First-principles data

crystal & case & theory & remark & W d-band center (majority spin, in the conduction band) relative to the valence band maximum [eV] & lower band edge of the majority-channel W d resonance in the conduction band with respect to the VBM [eV] & top of the majority-spin W d level in the conduction band above the valence band edge [eV] & occupancy of the W d level in the conduction band, majority spin [%] & W site-projected fraction of the majority-channel W d-like CB states [%] \\
\hline
anatase TiO2 (I41/amd) with W at 6.25% of the Ti positions and a dopant density of 1.8 × 10²¹ /cm³ & periodic array of neutral dopants, at the undoped r2SCAN lattice, no spin-orbit coupling & TASK on r2SCAN geometries & not checked against measurements & 3.52 & 2.80 & 3.85 & 54 & 44 \\